DFT results

Crystal; Space group; Case; Theory; Energy of formation [eV/atom]
AsBr₃Ca₃; Pm3̄m, No. 221; -; DFT (PBE); -1.8
LuCo2B6; Immm; -; r2SCAN meta-GGA; -0.4
Al₂Co₄FeNb; P4/mmm, No. 123; -; r2SCAN meta-GGA; -0.4
Mg₃Mo₂N₉Ti₄; I4₁/a, No. 88; -; r2SCAN meta-GGA; -1.4
F₃Ge₂Li₇O₆; Cmc2₁, No. 36; -; r2SCANh; -2.5
Ba₂CsRbSb₂; Pmn2₁, No. 31; -; r2SCAN+rVV10; -1.0
antiperovskite lithium oxybromide; Pm3̄m, No. 221; -; DFT (PBE); -1.7
MgMnTe₃V; Pmmn, No. 59; -; r2SCAN meta-GGA; -0.7
BrCuSeTe; P2₁2₁2₁, No. 19; -; r2SCAN+rVV10; -0.2
B₂Bi₂O₃Te₃; P1̄, No. 2; -; r2SCAN+rVV10; -1.4
BaRhO₃ (barium rhodate); Pnma, No. 62; spin-restricted; DFT (PBE); -1.7
BaCdI₄; I4₁/a, No. 88; -; r2SCAN+rVV10; -1.4
Li3MgTaO5; P-1; -; r2SCAN meta-GGA; -2.8
Fe2V2O7; P-1; -; r2SCAN meta-GGA; -2.2
Hf₂S (dihafnium sulfide); P6₃/mmc, No. 194; -; r2SCAN+rVV10; -1.2
LaAsS; Pnma; -; r2SCAN meta-GGA; -1.9